We ran PBEsol on tetragonal B2 N1 P1 in P-4m2 (biaxially strained by -2.4% in the (001) plane) and found that its relative change in the (001) interplanar spacing is 1.125 %.
When TiCo2Al2 in I4/mmm (+2% biaxial strain in the (001) plane) is calculated with PBE, the relative change in the (001) interplanar spacing is -3.022 %.
When tetragonal C1 Na2 Ni2 S1 in P4mm (biaxially strained by -1% in the (001) plane) is calculated with PBEsol, the relative change in the (001) interplanar spacing is 1.262 %.
When tetragonal Br6 Cs2 Ge1 Hg1 in P4/mmm (biaxially strained by -1% in the (001) plane) is calculated with PBEsol, the relative change in the (001) interplanar spacing is 0.753 %.
When tetragonal O6 Pb1 Sr1 Ti2 in P4/mmm (biaxially strained by -1% in the (001) plane) is calculated with r2SCAN, the relative change in the (001) interplanar spacing is 0.732 %.
When tetragonal Mn1 Rb1 Sb1 in P4/nmm (biaxially strained by -1.5% in the (001) plane) is calculated with PBEsol, the relative change in the (001) interplanar spacing is 1.699 %.
When tetragonal Fe1 Ni5 Pt2 in P4/mmm (biaxially strained by +1.5% in the (001) plane) is calculated with PBEsol, the relative change in the (001) interplanar spacing is -1.824 %.
We ran PBE on tetragonal O8 Ti1 Zr3 in I-42m (biaxially strained by -0.75% in the (001) plane) and found that its relative change in the (001) interplanar spacing is 0.498 %.